Calculations on YNi4CuSi3 (space group Cmcm) with r2SCAN meta-GGA yield a volume of 13.6 Å³ per atom. Calculations on zirconium gallium boride (Zr2GaB2) (space group P-6m2) with DFT (PBE) yield a net moment of 0.00 μB per atom. With r2SCAN meta-GGA, we obtain for BaPb2TeO8 (space group C2/m) a net moment of 0.00 μB per atom. Calculations on C4S6 (space group P-1) with HSE06 hybrid DFT yield a calculated band gap of 1.41 eV. With AFQMC on cohesion (against r2SCAN), we obtain for SrCuSeF (space group P4/nmm) a correction by AFQMC to the cohesive energy of -0.11 eV per atom. With DFT (PBE), we obtain for bismuth scandium fluoride (BiScF6) (space group Imma) an energy of formation of -3.16 eV per atom. Calculations on lead tantalum sulfide (Pb3TaS2) (space group P-6m2) with PBEsol with the coupling to phonons yield a Sommerfeld coefficient γ of 16.96 mJ/(mol K²). With r2SCAN meta-GGA, we obtain for Mn2Co3CuAl2 (space group Pn-3m) a density of 7.03 g/cm³, a cohesive energy of 4.30 eV/atom and a states at Fermi level of 0.27 per eV per atom.